Simulation summary

According to EAM (force field), PtAu2Cu9 in #164 has a lowest optical phonon frequency at Γ (imaginary shown as negative) of 56.28 cm-1.
According to PET-OMat-S (machine-learned potential), CrMoPd8 in #83 (remark: not the ground state) has a lowest optical phonon frequency at Γ (imaginary shown as negative) of 102.2 cm-1.
According to PBEsol, CuAlSSe in #24 has a lowest optical phonon frequency at Γ (imaginary shown as negative) of 62.77 cm-1, a lattice thermal conductivity at 300 K, averaged over x, y and z of 6.037 W/mK and a lattice thermal conductivity (κxx + κyy + κzz)/3 at 300 K with one isotope per element of 6.093 W/mK.
According to PBEsol, ZrTaRu2 in #225 has a lowest optical phonon frequency at Γ (imaginary shown as negative) of 147.1 cm-1 and a conduction-electron mean free path at 300 K of 4.009 nm.